## SrCaCuSb (I-4m2)
HSE12s results
remark: doubtful: it includes the strain energy of another functional's geometry
energy of mixing from Sr2CuSb and Ca2CuSb in the Fm-3m structure: 11.85 meV/atom